PET-OMAD-S (machine-learned potential) run on CdZn4S3Se2 (R3m) finished: formation energy = -0.70 eV per atom
DFT-LDA run on MgHgSeTe (P3m1) (remark: doubtful: it includes the strain energy of another functional's geometry) finished: formation energy = -0.57 eV per atom